Computed values

clean Pd(111) surface, surface Pd atom (bonded to 9 Pd, and to C of the adsorbate; 0.1 Å above the adsorbate-free surface's top heavy atom) beside intact adsorbed hexafluoroacetylacetone (enol), adsorbate coverage of 0.95 per nm² / r²SCAN+rVV10 / minimum Pd–Pd bond length: 2.75 Å / largest bond length d(Pd–Pd): 2.84 Å / Pd–C bond length to the adsorbate: 2.12 Å